Relaxed structures from a DFT study of a Si vacancy near the interface of Si2N2O on Si(001)

They can include metastable forms and reference structures, such as a clean host or a free molecule. Learned potentials proposed many of the starting structures, and made any amorphous part.

A periodic cell (H16N100O50Si321, charge +2), relaxed in HSE06:
487
Lattice="11.5491 11.5491 0 -11.5491 11.5491 0 -0.0578 0.2343 28.0609" pbc="T T T"
O -4.208 7.539 0.064
O 7.343 7.48 0.141
N -0.215 0.268 0.17
N -0.184 11.724 0.155
O -5.481 14.475 0.3
N -8.051 14.964 0.3
Si -4.807 11.018 0.393
N 3.499 14.878 0.371
Si -2.055 3.92 0.712
Si 6.544 11.493 0.672
Si -5.675 7.622 0.813
Si -2.029 15.513 0.774
Si 5.866 7.593 0.875
Si 1.356 7.782 0.91
Si -1.782 11.582 0.949
Si -10.166 11.932 0.896
Si 1.412 11.872 0.896
Si 5.098 15.24 0.928
Si 1.36 19.328 0.897
Si -1.071 7.8 1.005
Si 9.706 11.677 0.977
Si -1.07 19.383 1.013
Si 2.052 4.089 1.088
Si 2.08 15.59 1.131
Si -6.658 15.002 1.304
Si -9.668 9.841 2.01
Si 1.914 9.815 2.048
Si -1.922 5.87 2.089
Si -5.585 9.613 2.15
Si 5.955 9.636 2.095
Si 5.811 13.36 2.124
Si -1.913 17.458 2.123
Si -2.028 2.086 2.248
Si 5.592 5.651 2.205
Si -2.011 13.589 2.172
Si 5.587 17.27 2.179
Si -1.759 9.661 2.27
Si -1.788 21.257 2.255
Si 1.657 2.173 2.392
Si 1.924 6.013 2.37
Si 1.658 13.653 2.395
Si 1.923 17.551 2.359
Si -7.684 13.787 3.332
Si -3.904 5.827 3.441
Si -7.68 9.845 3.353
Si 3.91 9.798 3.385
Si 3.798 13.501 3.494
Si -3.903 17.39 3.454
Si -0.071 5.798 3.603
Si -3.724 9.614 3.574
Si 7.785 9.634 3.563
Si 0.12 9.759 3.631
Si 7.625 13.557 3.599
Si -0.06 17.358 3.614
Si 0.099 21.329 3.613
Si -0.193 2.093 3.736
Si 3.833 6 3.695
Si 3.829 17.529 3.677
Si -0.193 13.593 3.773
Si -3.546 13.528 3.857
Si -7.635 11.791 4.719
Si -3.883 3.957 4.9
Si 3.797 3.992 4.91
Si -3.863 7.704 4.92
Si -0.008 7.78 4.927
Si -7.672 7.958 4.896
Si 3.873 7.954 4.922
Si 3.837 11.632 4.89
Si 7.708 11.598 4.909
Si -3.872 15.549 4.941
Si 3.835 15.475 4.86
Si -3.864 19.28 4.925
Si -0.005 19.351 4.92
Si -0.015 0.122 4.991
Si -3.843 11.529 4.969
Si -0.021 11.63 5.027
Si -0.075 15.521 5.049
Si -0.079 3.981 5.061
Si -9.556 11.718 6.202
Si -5.815 11.667 6.245
Si 5.74 15.513 6.249
Si 1.907 3.949 6.302
Si -2.014 3.963 6.342
Si -5.782 7.834 6.293
Si -1.939 7.766 6.302
Si 1.931 7.815 6.279
Si 5.772 7.835 6.307
Si 1.944 11.646 6.309
Si 5.768 11.637 6.258
Si 9.598 11.624 6.322
Si -5.826 15.517 6.27
Si 1.935 15.472 6.266
Si -1.936 19.329 6.298
Si 1.938 19.382 6.26
Si -1.924 11.61 6.382
Si -1.975 15.509 6.383
Si 1.931 2.032 7.642
Si -5.817 5.869 7.633
Si 1.933 5.871 7.635
Si 5.743 5.878 7.648
Si -9.614 9.779 7.595
Si -5.797 9.761 7.647
Si -5.784 13.593 7.622
Si 5.764 13.585 7.609
Si 1.944 17.413 7.6
Si -1.966 2.017 7.662
Si -1.965 5.861 7.698
Si -1.971 9.677 7.708
Si 1.903 9.723 7.664
Si 9.588 9.71 7.678
Si 5.769 9.754 7.669
Si -1.962 13.565 7.695
Si 1.928 13.577 7.653
Si -1.959 17.434 7.708
Si -0.014 2.02 8.987
Si 0.005 5.828 8.994
Si 3.825 5.841 9.021
Si -3.904 5.858 9.027
Si -7.722 9.748 9.007
Si -0.01 9.711 9.033
Si 3.836 9.737 9.024
Si -7.705 13.597 8.998
Si -3.893 13.578 9.029
Si -0.002 13.572 9.011
Si 3.853 13.594 8.995
Si 7.66 13.577 9.012
Si -3.897 17.411 9.04
Si 0.025 17.377 8.982
Si 3.822 17.389 9.009
Si 0.01 21.287 8.981
Si 7.669 9.749 9.052
Si -3.903 9.75 9.05
Si 0.003 7.742 10.334
Si 3.831 7.777 10.336
Si 0.021 19.315 10.298
Si 3.822 19.331 10.318
Si -0.013 0.116 10.356
Si -0.002 3.916 10.395
Si 3.819 3.927 10.421
Si -3.912 7.789 10.355
Si 7.651 7.796 10.362
Si -7.711 11.697 10.365
Si -3.89 11.686 10.415
Si -0.012 11.661 10.373
Si 3.84 11.696 10.368
Si 7.663 11.69 10.408
Si -3.885 15.476 10.421
Si 0.001 15.476 10.402
Si 3.819 15.475 10.415
Si 7.662 15.472 10.411
Si -1.942 7.748 11.636
Si -1.921 19.304 11.622
Si -5.836 7.746 11.7
Si 5.726 7.747 11.71
Si 1.922 7.774 11.696
Si -9.637 11.729 11.719
Si -1.933 11.671 11.73
Si 1.92 11.726 11.728
Si 9.618 11.669 11.722
Si 1.92 19.327 11.686
Si -1.936 3.906 11.759
Si 1.894 3.912 11.816
Si -5.824 11.694 11.775
Si 5.731 11.693 11.773
Si -5.815 15.448 11.795
Si 5.735 15.446 11.79
Si -1.932 15.46 11.765
Si 1.9 15.463 11.817
Si -1.922 9.67 12.949
Si -9.646 9.756 12.949
Si -1.923 21.22 12.946
Si -5.857 9.691 12.984
Si 5.697 9.694 12.991
Si 1.914 9.753 12.957
Si -1.967 17.432 13.05
Si -1.975 5.873 13.054
Si 1.923 5.884 13.114
Si -5.8 17.384 13.112
Si 1.924 17.438 13.11
Si 5.743 17.384 13.106
Si -1.892 1.993 13.174
Si -1.891 13.546 13.179
Si -9.661 13.556 13.261
Si -5.831 13.573 13.255
Si 1.891 13.557 13.263
Si 5.721 13.572 13.253
Si -3.883 9.551 14.196
Si 7.669 9.552 14.206
Si -7.781 9.704 14.334
Si 3.779 9.701 14.345
Si 0.005 9.833 14.276
Si -0.001 21.383 14.278
Si -0.056 6 14.385
Si -0.053 17.551 14.385
Si -3.878 5.785 14.458
Si 3.853 5.81 14.505
Si -3.819 13.5 14.523
Si 7.733 13.493 14.523
Si -3.869 17.342 14.459
Si 3.852 17.361 14.504
Si -0.035 2.046 14.688
Si -7.762 13.539 14.706
Si 3.792 13.538 14.707
Si -0.031 13.594 14.69
Si -3.894 11.374 15.582
Si 7.656 11.371 15.597
Si -3.949 7.757 15.72
Si 3.782 7.804 15.727
Si 7.595 7.758 15.732
Si -0.017 8.005 15.663
Si 3.77 19.361 15.717
Si -0.028 19.554 15.666
Si 0 4.195 15.843
Si 0.002 15.746 15.842
Si -3.739 3.896 15.892
Si -7.761 11.441 15.907
Si 3.799 11.442 15.913
Si -0.104 11.495 15.941
Si -3.738 15.454 15.893
Si -0.117 23.046 15.941
Si 3.805 4.008 16.076
Si 3.812 15.556 16.077
Si -1.993 8.228 16.896
Si -5.709 10.686 16.88
Si 5.844 10.682 16.9
Si -2.002 19.776 16.912
Si -5.897 8.172 17.049
Si 1.857 7.862 17.082
Si 5.653 8.169 17.077
Si -2.184 11.12 17.148
Si 1.844 19.415 17.081
Si 9.361 11.117 17.17
Si -5.659 15.227 17.224
Si 5.897 15.204 17.23
Si -1.824 4.429 17.301
Si 1.8 4.639 17.321
Si -9.732 11.097 17.259
Si 1.835 11.096 17.265
Si -1.821 15.979 17.302
Si 1.804 16.188 17.316
N 1.694 6.297 18.023
N 1.918 9.437 17.983
N -2.449 9.594 18.033
O 9.284 12.546 18.013
O -2.264 12.556 17.982
N 1.685 17.847 18.017
N 1.884 20.991 17.986
N 9.096 9.589 18.056
N -5.474 13.744 18.248
H -1.51 3.358 18.267
N 6.086 13.729 18.267
H -1.493 14.905 18.261
Si -1.774 6.587 18.446
O -6.222 7.247 18.408
O 1.496 3.493 18.478
O 5.335 7.261 18.453
O 1.513 15.035 18.469
Si -1.789 18.131 18.457
N -9.621 12.197 18.606
N 1.948 12.193 18.615
N -5.251 16.236 18.63
N 6.311 16.225 18.624
Si -5.4 12.046 18.704
Si 6.156 12.029 18.736
N -3.284 7.158 19.071
N -3.293 18.701 19.101
Si 1.724 2.197 19.414
Si 5.5 5.967 19.444
Si 1.746 13.748 19.413
Si 5.503 17.514 19.411
Si 8.306 8.846 19.488
Si -3.247 8.851 19.455
Si -2.703 13.009 19.46
Si 8.844 12.991 19.495
Si -4.917 14.801 19.498
Si 6.643 14.797 19.509
N -0.518 7.038 19.627
N -6.691 11.211 19.589
N 4.866 11.19 19.618
N -0.531 18.584 19.63
Si 1.126 6.548 19.677
Si 1.677 9.438 19.688
Si -8.235 11.883 19.699
Si 3.328 11.877 19.72
Si 1.112 18.096 19.667
Si 1.653 20.993 19.693
N -4.056 12.031 19.849
H -3.641 6.678 19.891
O -4.729 9.389 19.919
N 7.494 12.012 19.885
N -3.309 14.564 19.94
H -3.636 18.222 19.927
N 4.099 5.119 19.992
O 6.828 9.372 19.971
O 0.1 9.642 20.026
N -8.185 13.588 19.962
N 3.382 13.587 19.972
N 8.242 14.549 19.972
N 4.111 16.67 19.988
O 0.09 21.181 20.09
N 2.131 7.893 20.342
N 2.108 19.443 20.328
O -1.427 12.724 20.418
O 10.116 12.697 20.454
N -9.011 10.617 20.608
N 2.545 10.605 20.617
Si -7.439 14.954 20.646
Si -0.695 8.392 20.7
Si -6.037 10.011 20.733
Si 4.121 14.956 20.661
Si -0.71 19.914 20.735
N 1.342 5.309 20.787
O -5.29 6.477 20.818
Si 5.517 9.986 20.773
O -5.848 14.65 20.839
O 5.712 14.665 20.848
N 1.343 16.853 20.768
N 0.798 2.481 20.927
N -2.312 8.786 20.916
N 0.816 14.039 20.922
O -5.307 17.971 20.884
N -2.321 20.332 20.952
Si 3 5.46 21.244
Si 2.999 17.016 21.226
N -6.828 8.6 21.435
N 4.765 8.557 21.491
Si -0.708 2.05 21.59
Si -4.057 11.886 21.559
Si 7.489 11.861 21.598
Si -0.698 13.622 21.555
Si -3.108 14.815 21.647
Si 8.43 14.789 21.686
O -1.51 3.473 21.793
Si 1.336 3.889 21.773
Si 3.102 8.116 21.813
O -1.5 15.046 21.76
Si 1.34 15.45 21.779
Si 3.069 19.67 21.791
N 3.054 3.861 21.872
N 3.057 15.427 21.873
N -5.522 11.142 21.973
N 6.026 11.109 22.01
H -3.86 4.409 22.14
Si -5.649 7.452 22.092
H -3.85 15.987 22.093
Si 5.917 7.375 22.193
O -0.024 8.174 22.167
O -0.078 19.624 22.206
Si -9.131 10.758 22.28
Si 2.428 10.758 22.289
N -2.839 10.972 22.301
Si -2.867 9.288 22.447
N 8.693 10.945 22.359
N 3.091 6.564 22.517
Si 8.677 9.26 22.5
N -3.503 13.317 22.452
N 8.039 13.293 22.489
N 3.065 18.123 22.5
N -4.385 8.48 22.721
N 7.242 8.311 22.834
O -10.466 11.436 22.822
O 1.081 11.415 22.837
O -7.931 11.654 22.804
O 3.609 11.706 22.759
N -9.02 9.226 22.968
N 2.586 9.235 22.99
N -0.8 1.401 23.212
Si -6.401 11.847 23.227
Si 5.133 11.859 23.234
N -0.789 12.971 23.176
H -5.541 14.099 23.245
Si -2.391 12.265 23.341
N 0.792 4.239 23.428
Si 9.135 12.245 23.407
N -6.371 13.555 23.417
N 5.157 13.573 23.389
H 6.031 14.077 23.403
N 0.785 15.825 23.43
N -6.173 6.395 23.462
N 5.377 6.317 23.604
H -4.779 8.851 23.584
Si -0.451 8.063 23.721
H 6.983 8.474 23.805
Si -0.524 19.544 23.76
Si 0.809 1.076 23.881
O -3.611 6.064 23.861
N -1.025 6.492 23.922
N -1.814 9.121 23.881
Si 0.813 12.638 23.861
N -1.821 20.667 23.934
Si 3.747 5.951 24.009
N -9.348 13.658 23.959
N 2.182 13.691 23.951
Si 3.769 17.523 23.976
N -1.167 17.988 23.976
O -3.788 17.139 24.175
Si -7.685 14.143 24.294
Si 3.856 14.159 24.29
N 3.474 4.293 24.442
Si -0.246 5.092 24.404
N 3.479 15.869 24.441
Si -0.277 16.626 24.428
Si -5.03 5.977 24.606
Si 2.19 9.345 24.643
Si 2.104 20.859 24.613
Si 1.875 3.658 24.654
Si 1.871 15.243 24.67
Si -2.346 5.947 24.812
N 0.862 8.213 24.838
N -6.1 11.336 24.832
N 5.42 11.359 24.832
N 0.829 19.678 24.828
H -9.952 10.61 24.931
H 1.776 10.684 24.942
N -2.979 11.578 24.853
N 8.537 11.568 24.92
Si -5.178 17.439 24.916
Si -2.415 17.368 24.935
N -1.69 4.359 25.013
H -6.425 10.431 25.148
H 5.276 10.407 25.135
N -1.652 15.833 25.096
Si -2.321 10.034 25.236
O 6.539 16.039 25.245
Si 9.24 10.048 25.297
N 3.174 6.768 25.424
O 0.556 12.263 25.423
N 3.2 18.34 25.4
O -10.973 12.287 25.454
O -8.171 9.315 25.708
O 3.441 9.279 25.75
O -5.116 7.13 25.763
O 6.451 7.267 25.783
N 0.65 5.531 25.854
Si 1.481 6.985 25.872
N 0.666 17.049 25.862
Si 1.504 18.497 25.869
Si -6.096 12.55 26.029
N -7.406 13.624 25.975
N 4.12 13.632 25.962
O -5.413 16.195 25.987
O -3.471 9.217 26.073
Si 5.418 12.537 26.067
N -4.638 13.511 26.118
N 6.865 13.515 26.145
O -2.629 6.712 26.223
O 8.158 9.216 26.19
N 1.623 3.24 26.326
O -1.13 10.48 26.259
Si -3.251 12.528 26.274
N 9.79 13.302 26.329
N 1.625 14.777 26.342
O -2.664 18.21 26.303
O -1.098 22.061 26.286
Si -1.798 3.446 26.443
Si 8.258 12.539 26.369
N -1.739 13.276 26.391
Si -0.55 12.005 26.53
Si 10.985 12.053 26.542
Si -1.797 14.963 26.527
Si -3.846 7.727 26.565
Si 6.873 15.18 26.601
Si 3.517 19.518 26.623
Si 3.52 7.929 26.66
Si -3.821 19.295 26.655
Si -4.75 15.032 26.964
Si -8.607 14.009 27.132
Si 2.943 13.984 27.142
Si 0.779 4.429 27.222
Si 0.794 15.958 27.255
N -3.183 3.9 27.367
N 1.952 7.675 27.393
N 1.972 19.211 27.383
O -6.041 11.668 27.459
O 5.448 11.686 27.467
N -3.179 15.439 27.465
O 5.785 15.776 27.597
N -0.768 3.994 27.69
O -6.856 8.089 27.704
H -1.552 8.209 27.665
H -1.54 19.724 27.664
O 4.673 7.964 27.761
O -9.116 12.6 27.813
O 2.423 12.563 27.797
N -0.756 15.533 27.753
N -3.325 11.697 27.899
N 8.143 11.856 28.011

A periodic cell (H16N100O50Si321, charge +1, net moment 1 μB), relaxed in HSE06:
487
Lattice="11.5491 11.5491 0 -11.5491 11.5491 0 -0.0578 0.2343 28.0609" pbc="T T T"
O -4.21 7.536 0.067
O 7.34 7.481 0.143
N -0.217 0.266 0.172
N -0.181 11.738 0.16
O -5.497 14.47 0.291
N -8.056 14.963 0.301
Si -4.808 11.056 0.422
N 3.506 14.882 0.367
Si -2.054 3.921 0.716
Si 6.543 11.491 0.677
Si -5.676 7.633 0.821
Si -2.028 15.472 0.8
Si 5.864 7.584 0.883
Si 1.352 7.785 0.915
Si -10.167 11.933 0.901
Si 1.416 11.878 0.901
Si 5.102 15.244 0.93
Si 1.356 19.324 0.903
Si -1.076 7.811 1.012
Si -1.782 11.62 0.968
Si 9.706 11.673 0.982
Si -1.075 19.369 1.021
Si 2.049 4.087 1.092
Si 2.085 15.581 1.139
Si -6.663 14.987 1.315
Si -9.668 9.839 2.013
Si -1.923 5.874 2.09
Si 5.955 9.631 2.098
Si 1.91 9.817 2.051
Si 5.814 13.362 2.125
Si -1.919 17.439 2.127
Si 5.599 5.639 2.209
Si -5.579 9.62 2.158
Si -2.036 13.585 2.239
Si 5.587 17.275 2.182
Si -2.03 2.085 2.25
Si -1.768 9.677 2.271
Si -1.789 21.25 2.257
Si 1.655 2.172 2.395
Si 1.923 6.014 2.371
Si 1.671 13.648 2.409
Si 1.92 17.545 2.363
Si -7.686 13.786 3.323
Si -3.904 5.829 3.445
Si -7.678 9.846 3.354
Si 3.908 9.796 3.387
Si 3.805 13.498 3.492
Si -3.904 17.368 3.472
Si -0.071 5.799 3.605
Si -3.727 9.634 3.593
Si 7.785 9.629 3.567
Si 0.114 9.766 3.632
Si -3.882 13.51 3.635
Si 7.625 13.556 3.599
Si -0.063 17.349 3.618
Si 0.098 21.326 3.615
Si -0.196 2.092 3.735
Si 3.835 5.995 3.692
Si -0.194 13.592 3.744
Si 3.828 17.527 3.68
Si -7.629 11.795 4.717
Si -3.884 3.957 4.901
Si 3.8 3.988 4.909
Si -3.861 7.71 4.918
Si -0.009 7.784 4.925
Si 3.875 7.95 4.921
Si -7.671 7.958 4.896
Si -3.836 11.583 4.942
Si 3.838 11.63 4.892
Si 7.708 11.596 4.908
Si -3.879 15.483 4.9
Si 3.834 15.472 4.862
Si -3.862 19.27 4.923
Si -0.005 19.346 4.919
Si -0.014 0.121 4.991
Si -0.023 11.641 5.024
Si -0.079 15.506 5.046
Si -0.08 3.98 5.06
Si -9.552 11.719 6.196
Si -5.798 11.66 6.229
Si 5.739 15.513 6.25
Si 1.908 3.948 6.298
Si -2.014 3.963 6.341
Si -5.78 7.835 6.293
Si -1.939 7.77 6.302
Si 1.931 7.815 6.276
Si 5.775 7.831 6.307
Si 1.939 11.647 6.305
Si 5.769 11.635 6.257
Si 9.599 11.622 6.321
Si -5.811 15.519 6.25
Si -2.004 15.498 6.347
Si 1.929 15.469 6.263
Si -1.936 19.322 6.298
Si 1.938 19.38 6.26
Si -1.945 11.61 6.354
Si 1.932 2.031 7.64
Si -5.816 5.87 7.633
Si 1.933 5.87 7.632
Si 5.744 5.869 7.642
Si -9.612 9.779 7.592
Si -5.796 9.765 7.642
Si -5.786 13.591 7.606
Si 5.765 13.583 7.609
Si 1.943 17.409 7.598
Si -1.965 2.016 7.662
Si -1.964 5.863 7.696
Si -1.966 9.69 7.696
Si 1.904 9.725 7.661
Si 9.589 9.705 7.675
Si 5.77 9.751 7.668
Si -1.962 13.563 7.676
Si 1.929 13.575 7.652
Si -1.958 17.413 7.69
Si -0.012 2.019 8.985
Si 0.006 5.828 8.993
Si 3.828 5.84 9.016
Si -3.903 5.859 9.026
Si -7.719 9.747 9.004
Si -0.012 9.709 9.028
Si 3.836 9.736 9.022
Si 7.67 9.746 9.05
Si -3.898 9.751 9.041
Si -7.699 13.596 8.99
Si -3.891 13.576 9.014
Si -0.01 13.571 9
Si 3.852 13.592 8.994
Si 7.661 13.576 9.011
Si -3.893 17.407 9.03
Si 0.018 17.374 8.974
Si 3.821 17.388 9.007
Si 0.012 21.285 8.979
Si 0.005 7.743 10.332
Si 3.832 7.775 10.333
Si 0.022 19.31 10.293
Si 3.822 19.33 10.316
Si -0.012 0.114 10.354
Si -0.001 3.915 10.393
Si -3.91 7.792 10.351
Si 7.653 7.79 10.356
Si -7.71 11.697 10.361
Si -3.89 11.688 10.406
Si -0.012 11.662 10.367
Si 3.84 11.694 10.367
Si 7.664 11.687 10.406
Si -7.73 15.473 10.416
Si -3.884 15.472 10.412
Si 0.001 15.472 10.395
Si 3.819 15.474 10.413
Si 7.662 15.472 10.41
Si -1.941 7.748 11.633
Si -1.919 19.303 11.619
Si -5.834 7.747 11.697
Si 5.728 7.745 11.706
Si 1.923 7.772 11.695
Si -9.635 11.728 11.717
Si -1.934 11.671 11.724
Si 1.918 11.725 11.724
Si 9.619 11.668 11.721
Si 1.919 19.326 11.683
Si -1.935 3.906 11.758
Si 1.896 3.911 11.813
Si -5.822 11.693 11.769
Si 5.731 11.691 11.771
Si -5.813 15.446 11.789
Si 5.735 15.446 11.788
Si -1.932 15.459 11.759
Si 1.898 15.462 11.813
Si -1.922 9.671 12.946
Si -9.645 9.755 12.948
Si -1.922 21.218 12.944
Si -5.857 9.691 12.982
Si 5.699 9.691 12.989
Si 1.913 9.753 12.955
Si -1.966 17.43 13.046
Si -1.975 5.873 13.053
Si 1.924 5.883 13.113
Si -5.8 17.382 13.109
Si 1.923 17.437 13.107
Si 5.743 17.384 13.104
Si -1.892 1.992 13.173
Si -1.892 13.545 13.175
Si -9.661 13.555 13.259
Si -5.83 13.573 13.251
Si 1.891 13.556 13.26
Si 5.722 13.571 13.252
Si -3.883 9.552 14.195
Si 7.67 9.551 14.205
Si -7.78 9.704 14.333
Si 3.779 9.7 14.344
Si 0.005 9.833 14.275
Si -0.001 21.382 14.277
Si -0.055 6 14.385
Si -0.053 17.55 14.384
Si -3.877 5.785 14.457
Si 3.854 5.809 14.504
Si -3.819 13.5 14.52
Si 7.733 13.492 14.522
Si -3.869 17.341 14.457
Si 3.852 17.361 14.502
Si -0.034 2.045 14.687
Si -7.761 13.538 14.704
Si 3.792 13.537 14.705
Si -0.031 13.594 14.688
Si -3.894 11.373 15.583
Si 7.656 11.37 15.597
Si -3.949 7.758 15.72
Si 3.782 7.804 15.727
Si 7.596 7.757 15.731
Si -0.017 8.005 15.663
Si 3.769 19.361 15.718
Si -0.028 19.553 15.666
Si 0 4.195 15.844
Si 0.002 15.745 15.842
Si -3.74 3.896 15.892
Si -7.761 11.44 15.907
Si 3.799 11.441 15.913
Si -0.104 11.495 15.941
Si -3.738 15.453 15.892
Si -0.116 23.045 15.941
Si 3.806 4.008 16.076
Si 3.812 15.556 16.076
Si -1.994 8.229 16.898
Si -5.708 10.687 16.882
Si 5.844 10.682 16.9
Si -2.002 19.775 16.912
Si -5.897 8.171 17.05
Si 1.856 7.862 17.082
Si 5.653 8.168 17.077
Si -2.184 11.12 17.149
Si 1.844 19.414 17.082
Si 9.361 11.116 17.17
Si -5.659 15.226 17.225
Si 5.896 15.204 17.23
Si -1.824 4.43 17.301
Si 1.8 4.638 17.321
Si -9.731 11.097 17.261
Si 1.835 11.096 17.266
Si -1.822 15.978 17.301
Si 1.804 16.187 17.317
N 1.693 6.297 18.025
N 1.918 9.437 17.984
N -2.45 9.594 18.035
O 9.283 12.545 18.014
O -2.266 12.554 17.986
N 1.684 17.846 18.019
N 1.884 20.991 17.989
N 9.096 9.588 18.057
H -1.511 3.359 18.269
N -5.474 13.743 18.25
N 6.086 13.728 18.268
H -1.496 14.905 18.262
Si -1.775 6.588 18.448
O -6.222 7.246 18.41
O 1.498 3.492 18.479
O 5.335 7.26 18.453
O 1.513 15.035 18.471
Si -1.789 18.131 18.458
N -9.62 12.197 18.609
N 1.948 12.193 18.617
N -5.25 16.236 18.631
N 6.31 16.225 18.626
Si -5.4 12.045 18.708
Si 6.155 12.028 18.737
N -3.284 7.159 19.075
N -3.293 18.701 19.103
Si 1.724 2.197 19.416
Si 5.5 5.966 19.446
Si 1.745 13.748 19.416
Si 5.502 17.514 19.413
Si 8.306 8.846 19.489
Si -3.247 8.852 19.458
Si -2.704 13.007 19.465
Si 8.844 12.99 19.496
Si -4.916 14.801 19.499
Si 6.642 14.797 19.509
N -0.518 7.039 19.629
N -6.691 11.21 19.594
N 4.866 11.189 19.62
N -0.532 18.583 19.632
Si 1.126 6.548 19.678
Si 1.677 9.438 19.69
Si -8.235 11.882 19.703
Si 3.327 11.877 19.722
Si 1.113 18.094 19.67
Si 1.654 20.992 19.696
H -3.641 6.679 19.895
O -4.73 9.389 19.925
N -4.058 12.03 19.854
N 7.493 12.011 19.886
N -3.31 14.563 19.944
H -3.636 18.222 19.929
N 4.099 5.119 19.994
O 6.828 9.372 19.973
O 0.1 9.642 20.027
N -8.185 13.588 19.965
N 3.381 13.586 19.975
N 8.241 14.548 19.974
N 4.11 16.67 19.991
O 0.09 21.179 20.093
N 2.131 7.893 20.344
N 2.108 19.442 20.331
O -1.427 12.724 20.421
O 10.116 12.697 20.454
N -9.011 10.616 20.611
N 2.543 10.605 20.619
Si -0.695 8.392 20.703
Si -6.036 10.012 20.739
Si -7.439 14.953 20.65
Si 4.121 14.955 20.664
Si -0.71 19.912 20.737
N 1.342 5.309 20.788
O -5.291 6.477 20.82
Si 5.517 9.986 20.776
O -5.848 14.651 20.84
O 5.711 14.664 20.849
N 1.342 16.852 20.771
N 0.797 2.482 20.928
N -2.313 8.788 20.92
N 0.815 14.038 20.925
O -5.307 17.971 20.885
N -2.32 20.332 20.953
Si 2.999 5.46 21.245
Si 2.998 17.015 21.23
N -6.829 8.599 21.439
N 4.765 8.557 21.492
Si -0.709 2.05 21.592
Si -4.058 11.887 21.565
Si 7.489 11.861 21.6
Si -0.699 13.62 21.56
Si -3.109 14.814 21.652
Si 8.429 14.788 21.688
O -1.511 3.473 21.793
Si 1.335 3.89 21.776
Si 3.101 8.117 21.815
O -1.501 15.044 21.762
Si 1.339 15.449 21.785
Si 3.068 19.669 21.795
N 3.052 3.862 21.873
N 3.056 15.426 21.876
N -5.523 11.142 21.98
N 6.026 11.11 22.011
H -3.861 4.408 22.141
Si -5.649 7.452 22.096
H -3.849 15.987 22.095
Si 5.916 7.374 22.196
O -0.025 8.175 22.17
O -0.079 19.621 22.208
Si -9.132 10.756 22.284
Si 2.426 10.759 22.291
N -2.839 10.973 22.305
N 8.693 10.945 22.36
N 3.092 6.564 22.519
Si -2.866 9.289 22.452
Si 8.677 9.259 22.503
N -3.504 13.317 22.457
N 8.038 13.292 22.491
N 3.066 18.122 22.502
N -4.384 8.479 22.724
N 7.242 8.31 22.835
O -10.467 11.437 22.822
O 1.081 11.418 22.84
O -7.931 11.65 22.81
O 3.609 11.707 22.757
N -9.023 9.224 22.971
N 2.586 9.236 22.992
N -0.801 1.401 23.213
Si -6.403 11.847 23.235
Si 5.132 11.862 23.236
N -0.79 12.97 23.18
H -5.535 14.091 23.274
N 0.791 4.241 23.429
Si 9.134 12.244 23.41
Si -2.393 12.265 23.35
N -6.378 13.556 23.412
N 5.154 13.576 23.387
H 6.029 14.078 23.414
N 0.784 15.824 23.433
N -6.173 6.394 23.465
N 5.377 6.317 23.606
H -4.772 8.838 23.595
Si -0.451 8.065 23.725
H 6.989 8.464 23.809
Si -0.525 19.54 23.763
Si 0.808 1.076 23.884
O -3.612 6.062 23.862
N -1.026 6.493 23.924
N -1.813 9.123 23.885
Si 0.812 12.638 23.868
N -1.821 20.665 23.935
Si 3.746 5.951 24.013
N -9.35 13.659 23.958
N 2.18 13.693 23.954
Si 3.769 17.523 23.981
N -1.167 17.985 23.979
O -3.788 17.142 24.174
Si -7.687 14.143 24.299
Si 3.854 14.159 24.293
N 3.472 4.293 24.442
Si -0.246 5.094 24.407
N 3.477 15.87 24.443
Si -0.279 16.623 24.434
Si -5.029 5.977 24.609
Si 2.191 9.345 24.646
Si 2.101 20.855 24.617
Si 1.873 3.659 24.657
Si 1.869 15.246 24.68
Si -2.347 5.946 24.815
N 0.863 8.213 24.839
N -6.102 11.339 24.841
N 5.419 11.361 24.832
N 0.828 19.672 24.831
H -9.96 10.604 24.93
H 1.779 10.685 24.943
N -2.983 11.577 24.858
N 8.535 11.567 24.921
Si -5.177 17.439 24.919
Si -2.416 17.366 24.939
N -1.69 4.359 25.013
H 5.283 10.408 25.135
N -1.654 15.833 25.102
Si -2.32 10.036 25.244
H -6.422 10.432 25.157
O 6.54 16.038 25.244
Si 9.239 10.047 25.299
N 3.173 6.769 25.426
O 0.556 12.26 25.428
N 3.2 18.342 25.402
O -10.974 12.285 25.455
O -8.176 9.315 25.712
O -5.115 7.131 25.764
O 6.452 7.27 25.781
O 3.442 9.278 25.752
N 0.65 5.531 25.854
Si 1.481 6.986 25.876
N 0.671 17.04 25.864
Si 1.504 18.492 25.874
Si -6.097 12.553 26.042
N -7.41 13.624 25.977
N 4.122 13.633 25.963
O -5.41 16.196 25.987
O -3.469 9.215 26.075
Si 5.419 12.538 26.07
N -4.639 13.514 26.113
N 6.866 13.515 26.145
O -2.631 6.709 26.226
O 8.157 9.215 26.19
N 1.619 3.24 26.326
O -1.128 10.483 26.263
Si -3.253 12.53 26.283
N 9.791 13.301 26.327
N 1.627 14.773 26.347
O -2.665 18.211 26.304
O -1.097 22.06 26.284
Si -1.798 3.445 26.445
Si 8.259 12.538 26.374
N -1.739 13.277 26.384
Si -0.55 12.009 26.539
Si 10.985 12.053 26.545
Si -1.8 14.963 26.536
Si -3.846 7.727 26.571
Si 6.874 15.18 26.603
Si 3.514 19.519 26.63
Si 3.519 7.929 26.665
Si -3.822 19.295 26.659
Si -4.75 15.031 26.97
Si -8.61 14.011 27.137
Si 2.946 13.984 27.147
Si 0.779 4.43 27.226
Si 0.792 15.949 27.266
N -3.182 3.898 27.368
N 1.95 7.677 27.395
N 1.971 19.208 27.386
O -6.044 11.685 27.475
O 5.451 11.685 27.468
N -3.181 15.433 27.473
O 5.789 15.781 27.598
N -0.769 3.995 27.691
O -6.856 8.092 27.706
H -1.553 8.205 27.668
H -1.54 19.723 27.671
O 4.674 7.961 27.763
O -9.122 12.6 27.812
O 2.431 12.561 27.798
N -0.757 15.526 27.759
N -3.327 11.714 27.908
N 8.143 11.855 28.013
